DFT results

rhombohedral HgCd₂O₃ (#166), CB electrons
functional: r²SCAN+SOC
remark: The undoped crystal's own electrons and holes change the coefficient by 10 μV/K or more up to 10¹⁸ per cm³ at 600 K and up to 10¹⁹ at 900 K, and the second set's often at heavier doping and lower temperature too. Those values hang on the gap, and on giving electrons and holes the same relaxation time. r2SCAN usually makes a gap too narrow. HSE06 gives these bands a gap of 1.35 eV
peak relaxation-time-normalized power factor at 300 K: 1.8 ×10¹⁰ W/(m K² s)
peak relaxation-time-normalized power factor at 600 K: 5.0 ×10¹⁰ W/(m K² s)
peak relaxation-time-normalized power factor at 900 K: 9.0 ×10¹⁰ W/(m K² s)

tetragonal NaMgAs (#129)
functional: r2SCAN
remark: without LO-TO splitting
maximum zone-center phonon frequency (no LO-TO splitting): 316 cm-1

trigonal YCrIrO₆ (#163)
functional: r²SCAN+U
root-mean-square displacement of Y along one axis at 298 K: 0.074 angstrom
root-mean-square displacement of Cr along one axis at 298 K: 0.065 angstrom
root-mean-square displacement of Ir along one axis at 298 K: 0.058 angstrom
root-mean-square displacement of O along one axis at 298 K: 0.080 angstrom

monoclinic cobalt tetrafluoroborate (Co(BF₄)₂) (#15)
functional: r²SCAN+U+rVV10
root-mean-square displacement of fluorine atoms along a at 298 K: 0.149 angstrom
rms vibrational amplitude of F in the b direction at 298 K: 0.157 angstrom
u_rms of F along c at 298 K: 0.146 angstrom